Computed values

* HfZrO4 (Pc), complex of a C atom occupying an O lattice site and an Al atom occupying a Zr lattice site, polar orthorhombic phase, Hf and Zr in alternate (001) planes, charge +3, on the O site with 2 Zr at 2.04 to 2.16 Å and 1 Hf at 2.13 Å, atom: C with 2 O at 1.29 to 1.31 Å and 1 Al at 1.96 Å, part of the defect: PBEsol ΔSCF on r2SCAN geometries (remark: such values missed their lab check; less sure, as charge may have moved towards the hole) ΔEB(C 1s) relative to C_O (q = -2) 7.91 eV
* Si (Fd-3m), (111) cleavage with He occupying interstitial sites on the fracture plane, 1.95 He atoms/nm² (1 per 4 primitive surface cells), charge-neutral supercell, cleaved between atomic layers 2.36 Å apart: r²SCAN cohesive stress at a rigid separation of 0.25 Å 16.2 GPa, cohesive stress at a rigid separation of 0.45 Å 20.5 GPa, cohesive stress at a rigid separation of 0.61 Å 21.3 GPa, cohesive stress at a rigid separation of 0.65 Å 21.2 GPa, cohesive stress at a rigid separation of 0.9 Å 19.8 GPa, cohesive stress at a rigid separation of 1.4 Å 12.4 GPa
* Lu2Pt (Pnma), r²SCAN geometry, b < a < c setting: HSE ballistic conductance per unit area across the (001) plane 0.332 ×10¹⁵ S/m², ballistic conductance per unit area across the (100) plane 0.227 ×10¹⁵ S/m², ballistic conductance per unit area across the (010) plane 0.428 ×10¹⁵ S/m², ballistic conductance per unit area across the (110) plane 0.377 ×10¹⁵ S/m², ballistic conductance per unit area across the (101) plane 0.268 ×10¹⁵ S/m², ballistic conductance per unit area across the (011) plane 0.398 ×10¹⁵ S/m²
* zinc-blende AlP, F atom occupying a P lattice site, 1×10²⁰ cm⁻³ neutral defects, fluorine relaxed off-site into a vacancy–interstitial-like configuration, at 300 K in the relaxation time approximation: HSE06 (partly with r2SCAN force constants) + T-matrix and Boltzmann transport (remark: the same calculation in r2SCAN missed its lab check) phonon frequency at 50% thermal conductivity accumulation 2.0 THz, phonon mean free path at 50% cumulative thermal conductivity 320 nm
* tetragonal (P42/nmc) Hf0.5Zr0.5O2 co-doped with 12.5 at.% In and 12.5 at.% Ta (cation basis), 0 GPa, Hf12Zr12In4Ta4O64 quasirandom supercell, single configuration: r2SCAN+rVV10 (remark: not checked against measurements) shortest pseudocubic lattice parameter 5.065 angstrom, bpc (apc ≤ bpc ≤ cpc) 5.076 angstrom, length of the longest pseudocubic cell edge 5.227 angstrom
* wz-Ga0.75Sc0.25N with a cation-site B concentration of 2.08%, unstressed single-domain crystal, disorder represented by a single Ga35Sc12BN48 quasirandom cell: r²SCAN (remark: not checked against measurements) C11 302 GPa, C12 140 GPa, C13 119 GPa, C33 268 GPa, C44 83 GPa
* wz-AlN with a cation-site B concentration of 16.7%, (0001) film, +2% biaxial strain, one Al40B8N48 SQS, single-domain: GGA-PBEsol (remark: not checked against measurements) C11 366 GPa, C12 116 GPa, C13 116 GPa, C33 328 GPa, C44 126 GPa
* CCHCHCO on O/Rh(111) at an O precoverage of 6.0 atoms/nm², cell cross-section 1.01 nm^2: rev-vdW-DF2 (remark: the layer rearranges into a higher form than its reference, and a lower one may exist) smallest bond length between C of the adsorbate and Rh of the surface 1.93 angstrom, smallest bond length between O of the adsorbate and Rh of the surface 2.13 angstrom, maximum C-C bond length within the adsorbate 1.45 angstrom, internal C-H bond length of the adsorbate 1.09 angstrom, internal C-O bond length of the adsorbate 1.25 angstrom
* CoSi2 (Fm-3m), Au atom occupying a Si lattice site, Δμi ≤ 0 and vacancy E_f ≥ 0 as the only bounds on the rich limits, no limits from other compounds: RPBE on r2SCAN geometries (remark: not checked against measurements) solution energy of Au under Co-rich conditions, relative to bulk Au 1.45 eV, solution energy of Au under Si-rich conditions, relative to bulk Au 2.07 eV
* amorphous In-Ga oxide (In:Ga = 3:1), In atom (with a share of the trapped electrons; neighbours O at 2.08, 2.22, 2.26 and 2.29 Å; nearest metal In at 2.88 Å; 1.91 Å from the defect) at an O vacancy (charge 0; the missing O was bonded to 3 In and 1 Ga; nearest metals In at 1.9 Å, In at 2.2 Å, In at 2.5 Å, Ga at 3.1 Å and Ga at 3.5 Å): HSE06 on r2SCAN geometries (remark: such values missed their lab check, which had only other elements; a learned potential made the glass; it may ionize in a larger cell; includes a lasting rearrangement of the glass; the sign means little, as η is near 1) indium-115 quadrupolar coupling C_Q -229 MHz, electric-field-gradient (EFG) asymmetry η 0.92
* surface reaction SiHN(C(CH3)(NCH3))(CH3)(ads) → Me-amd(ads) + SiH(ads) on Cu(111), Me-amd: N,N'-dimethylacetamidinate: rev-vdW-DF2 TS N···Si distance (bond cleavage) 2.84 angstrom, absolute value of the transition-state imaginary frequency, frozen slab 46 1/cm, net charge on the adsorbate at the saddle point (Bader partitioning) -0.15 e, ZPE correction to Ea,fwd -0.04 eV
* monoclinic (P21/c) HfO2 with La on 6.25% of the cation sites and compensating vacancies on 1.56% of the O sites, clamped to the polar phase's (001) plane at +2% biaxial strain, in its own lowest orientation, one quasi-random Hf30La2O63 cell: r²SCAN (remark: not checked against measurements) shortest pseudocubic lattice parameter 5.158 angstrom, bpc (apc ≤ bpc ≤ cpc) 5.159 angstrom, length of the longest pseudocubic cell edge 5.387 angstrom
* ZnInGaO4 (R3m), Ca atom occupying a Ga lattice site, ordered approximant, net defect charge -1 e, 1×10²⁶ defects/m³, e-ph scattering omitted: r2SCAN + T-matrix and Boltzmann transport (remark: this method missed its lab check on dopants that give free carriers; the defect's scattering is probably a little low; the real, disordered material conducts heat much less well) κ_lat perpendicular to c at 300 K 24.0 W/(m·K), κph(300 K) along c 18.2 W/(m·K)
* CHNC(CH3)NC + O → CNC(CH3)NC + OH reaction with all species adsorbed on Co(0001): rev-vdW-DF2 TS C···H distance (bond cleavage) 1.70 angstrom, H-O separation at the saddle point for the nascent bond 1.52 angstrom, absolute value of the transition-state imaginary frequency, frozen slab 984 1/cm, net charge on the adsorbate at the saddle point (Bader partitioning) -1.59 e, ZPE correction to Ea,fwd -0.16 eV
* gas-phase reaction AlF3(C2H4) → AlF3 + C2H4: ωB97M-V//PBE0-D3(BJ) (remark: this method missed its lab check) bond strength as the dissociation enthalpy at T = 298 K 69.7 kJ mol⁻¹, Gibbs free energy of reaction at 298 K and 1 bar 32 kJ mol⁻¹, Gibbs free energy of reaction at 500 K and 1 bar 6 kJ mol⁻¹, Gibbs free energy of reaction at 700 K and 1 bar -20 kJ mol⁻¹
* graphite(0001) surface, one impact of a neutral 14 eV Ar atom, 45° off-normal incidence, aimed along a line 2.00 Å from one top-layer C atom and 1.01 Å from another, substrate temperature 0 K, depths relative to the highest substrate atom, negative above it: r2SCAN molecular dynamics (remark: one trajectory, not a mean) substrate kinetic energy Ek at 145.6 fs 4.21 eV
* fluorinated beta-Ga2O3(010), 11.6 F/nm², reaction Ga(acnac)* + F* + Hacnac(g) → Ga(acnac)2* + HF(g) (acnac = 4-iminopent-2-en-2-olate) at a top Ga atom (originally bonded to 3 F and 2 O), 1.37 nm^2 surface supercell: HSE06-D3(BJ)//r2SCAN+rVV10 (remark: not checked against measurements; a state may be metastable; the surface is metastable, as it has a lower form) reaction energy ΔE for taking up the ligand -0.38 eV
* hydroxylated α-Al2O3(0001) surface with 15.3 bridging OH groups per nm², band of the Mo-O stretch of O bonded to Al and Mo (mixed with the bend of OH bonded to Mo; one mode per cell) at the reacting site after the step O-MoF5* + H2O → O-MoF4(OH)* + HF (earlier: MoF6 binds at O-H and loses F as HF), supercell cross-section 1.4 nm²: GGA-PBEsol (remark: not checked against measurements; the product may have lower forms) out-of-plane IR intensity per cell 130 km/mol
* dissociation of adsorbed CH3C(CH2)C(CH2)CH2 into adsorbed CH2C(CH2)C(CH2)CH2 and adsorbed H on the Ru/Si-terminated (110) surface of CsCl-type RuSi: rev-vdW-DF2 (remark: not checked against measurements) ΔE of reaction with adsorbates at infinite separation 0.46 eV
* CH2N on the silicon-terminated IrSi(011) surface, Miller index referred to axes b < a < c: rev-vdW-DF2 smallest bond length between N of the adsorbate and Si of the surface 1.74 angstrom, d_max(C-H) within the adsorbate 1.11 angstrom, internal C-N bond length of the adsorbate 1.27 angstrom
* amorphous In-Zn oxide (In:Zn = 5:1), In atom (neighbours O at 2.06, 2.09, 2.13, 2.16 and 2.35 Å; nearest metal In at 3.24 Å; 2.16 Å from the defect) at an O vacancy (charge +1; the missing O was bonded to 3 In; nearest metals In at 1.8 Å, In at 2.0 Å, In at 2.2 Å, In at 3.6 Å and In at 3.6 Å): HSE06 on r2SCAN geometries (remark: a learned potential made the glass; this form is never the stable one in HSE06) s contribution to the local spin moment in the PAW sphere 0.000 electrons, np↑ − np↓ within the atomic PAW sphere 0.008 electrons, atomic d spin population ρd within the PAW radius 0.009 electrons
* GaN, complex of a Ga monovacancy and an Al atom occupying a Ga lattice site, charge -1, spin 1, about C1 symmetry, nucleus: Ga with 4 N at 1.92 to 1.95 Å, 1.93 Å from the atom with the most spin: PBEsol on HSE06 geometries nuclear quadrupole coupling constant (NQCC) of gallium-69 -12.6 MHz, site spin magnetisation (Voronoi-cell integration) 0.001 electrons
* polar Pca2₁ Hf0.5Zr0.5O2 with cation-site fractions of 6.25% Ca and 6.25% W, stress-free, one SQS (Hf14Zr14Ca2W2O64), homogeneous switching, polar layers become spacers and spacers become polar: GGA-PBEsol (remark: not checked against measurements) ferroelectric switching barrier 38.5 meV per formula unit, total energy change on polarization reversal with the dopant configuration frozen -4.2 meV per formula unit, Ps along c (ΔP/2) 53.8 μC/cm²
* the reaction SiCl2CH2CHCH2* → CH2CHCH2* + SiCl2* on Ni/Si-terminated NiSi(111): r2SCAN+rVV10//rev-vdW-DF2 (remark: not checked against measurements) ΔE of reaction with adsorbates at infinite separation -0.52 eV